Calculations on tetragonal Zr2Co2Sn (space group P4/mbm, no. 127) (uniaxial strain ε = +3% along [001]) with MACE-MPA-0 (machine-learned potential) yield an energy relative to the unstrained structure of 3.630 meV/atom and a longitudinal stress in uniaxial tension (+) or compression (−) of 2.104 GPa.
Calculations on rhombohedral VCo5Al2 (space group R-3m, no. 166) with HISS (remark: doubtful: the run may have ended in a false, metastable or unconverged electronic or spin state) yield a density of states within about 0.2 eV of the Fermi energy of 0.329 states/eV per atom, a spin polarization near E_F of -26.66 % and a largest atomic spin magnetic moment of 1.758 μB.